| compound | symmetry | case | theory | result |
|---|---|---|---|---|
| TaIrRh | P6_3/mmc, #194 | (10-10)-oriented surface, t_film = 15.2 Å | r2SCAN | average DOS within approximately ±0.2 eV of the Fermi level 0.647 states/eV per atom |
| Sn2Ge3C | Imm2, #44 | (100)-oriented surface, t_film = 9.7 Å | HSE06 | calculated smallest direct gap 0.476 eV |